Calculations on C12H8Cl4N2 (C2/c) with r2SCAN+rVV10 yield an effective mass of electrons of 7.20 mₑ. With DFT-r2SCAN, we obtain for HgRu4Sc5 (P4/mmm) a Re εr at 633 nm wavelength of 4.6 and an imaginary permittivity ε″ at 633 nm of 12. With r2SCAN+rVV10, we obtain for PuKGeSe4 (P21) a volume of 29 A^3/atom. Calculations on BaOHAt (Pnma) with r2SCAN+rVV10 yield an electric field gradient Vzz at Ba of 12.2 ×10²¹ V/m², an asymmetry parameter of the electric field gradient at Ba of 0.67, a magnitude of the Ba quadrupole coupling constant of 69.7 MHz, a highest NQR transition frequency for Ba of 37.4 MHz, an electric field gradient Vzz at O of 13.3 ×10²¹ V/m² and an asymmetry parameter of the electric field gradient at O of 0.02. Calculations on SrHfCu10 (Pmmm) with DFT-r2SCAN yield a hyperbolic window width of 0.00 eV and a mean interband ε″ (800–2500 nm) of 45. Calculations on Bi4Pd4Sr3 (Immm) with r2SCAN+rVV10 yield an occupation n_4d per Pd atom of 9.5, an occupied Pd 4d band center relative to the Fermi level of -2.86 eV, an occupation n_6s per Bi atom of 1.7, an occupied Bi 6s band center relative to the Fermi level of -11.24 eV, an occupation n_6p per Bi atom of 3.9 and an occupied Bi 6p band center relative to the Fermi level of -2.75 eV. Calculations on KMoO5PCl (P4/nmm) with r2SCAN+U yield a theoretical bandgap energy of 2.3 eV. Calculations on PtCaBa3 (Pm-3m) with DFT-r2SCAN yield an imaginary dielectric function ε2 (interband only) at 3 eV of 6.0 and an imaginary dielectric function ε2 (interband only) at 5 eV of 3.2.